We ran rVV10 on CdLiAs (R3̄m, rhombohedral) and found that its E_form is -0.3 eV per atom. We ran r²SCAN+rVV10 on Ca₂K₂I₅Br (P1, triclinic) (remark: doubtful) and found that its harmonic mean of the directional hole effective masses is 1.379 m₀.